First-principles data

fluorinated (-111) facet of m-HfO2 (θ_F = 18.3 nm⁻²), surface Hf atom (bonded to 7 O and F; 5.5 Å below the adsorbate-free surface's top heavy atom) beside intact adsorbed HfI4, coverage 0.76 per nm² by PBEsol ΔSCF on r2SCAN+rVV10 geometries (remark: its lab check passed, but had no case like this; the surface is metastable, as it has a lower form; at best metastable, as a reacted form is lower; a bond of the surface opens; less sure for a transition metal in a compound) -> Hf 4f7/2 BE shift from the substrate signal -0.07 eV